Simulation summary

crystal & symmetry & functional & result \\
\hline
monoclinic GaMnLa2O6 & P2_1/c, monoclinic & r²SCAN+U & calculated direct band gap 0.85 eV \\
triclinic CrFe2CdO6 & P1, triclinic & r²SCAN+U & calculated direct band gap 0.70 eV \\
trigonal Bi2UO6 (bismuth uranate) & P-3m1, trigonal & HSE06 & calculated direct band gap 2.94 eV \\
monoclinic Ti5K2O8N2 & Cm, monoclinic & HSE06 & calculated direct band gap 3.37 eV \\
L-antimony(III) oxyfluoride & Pnma, orthorhombic & HSE06 & calculated direct band gap 4.56 eV \\
tetragonal KScF4 (potassium tetrafluoroscandate) & P4/mmm, tetragonal & r2SCAN & calculated direct band gap 6.49 eV \\
Cu3AlS3 & P-31m & HSE06 & calculated direct band gap 1.41 eV; density 4.73 g/cm^3; energy relative to competing phases 185 meV atom⁻¹ \\
monoclinic GdTeO3F & P2_1/m, monoclinic & r2SCAN & calculated direct band gap 3.67 eV \\